pair of bare Mo(110) and, as its reference, amorphous SiO₂ with 4.1 OH/nm², initial uptake of tetrakis(dimethylamido)molybdenum after the inhibitor (dimethylamino)trimethylsilane (100 Pa; a layer with a one-molecule gap in each cell wherever it stays), p_precursor = 10 Pa by transition-state theory on optB88-vdW//r2SCAN+rVV10 (no better than guessing on published processes) (remark: r2SCAN+rVV10 missed its lab check on sticking probabilities; first steps on ideal surfaces, not a film's selectivity; one patch of a glass that a learned potential made; the slab has a lower form; this approach missed its lab check on selectivity; uptake on Mo(110) may be too high; uptake on SiO2 is rough) -> log10 of the uptake rate on Mo(110) over that on SiO2 (150 °C) 10.3, log10 of the uptake rate on Mo(110) over that on SiO2 (250 °C) 10.0